tetragonal TaMnPt2 (space group P4/mmm, No. 123) by GGA-PBEsol (remark: doubtful: the average over energy may be far from the value at the Fermi level itself, and can even change the other way) => density of electronic states g(E) within roughly 0.4 eV on either side of the Fermi level 0.464 states/eV per atom, spin polarization ratio near the Fermi energy -42.27 %
tetragonal Nb3Cu (space group P4/nmm, No. 129), neutral O in an interstitial position, 32-atom cell by vdW-DF2 => density of electronic states g(E) within roughly 0.4 eV on either side of the Fermi level 0.786 states/eV per atom
tetragonal CoPtNiAl3 (space group P4/mmm, No. 123) by MS1 => density of electronic states g(E) within roughly 0.4 eV on either side of the Fermi level 0.410 states/eV per atom
Ni4Bi2Sb2AsP3 (space group P1) by r²SCAN => density of electronic states g(E) within roughly 0.4 eV on either side of the Fermi level 0.374 states/eV per atom, enthalpy of mixing ΔH_mix from the P21 end members Ni2BiSbAs2 and Ni2BiSbP2 7.756 meV/atom